First-principles data

DFT (r2SCAN) run on RhAsTe (space group Pca2_1) finished: me* = 1.19 m₀